Computed values

K2PtH6 (Fm-3m) by DFT (r2SCAN) -> volume 15 Å³ per atom
Mn2ScSi2 (I4/mmm) by DFT (r2SCAN) -> formation energy -0.6 eV per atom
Mo2Ag6O7ClF3 (P3m1) by DFT (r2SCAN) -> formation energy -1.4 eV per atom
orthorhombic germanium monosulfide by a fit to the RPA's screening (on r²SCAN's bands) -> inverse range of the screening 1.24 Å⁻¹